Simulation summary

Task: estimate the r²SCAN result for tungsten carbide (space group P-6m2, No. 187) (WC-type structure, in compression along [10-10], other stresses relaxed) (remark: past the first instability in r2SCAN).
Answer: shortest W-C distance (among the unstrained crystal's neighbours, at the highest stress) 2.09 Å and longest W-C distance (among the unstrained crystal's neighbours, at the highest stress) 2.23 Å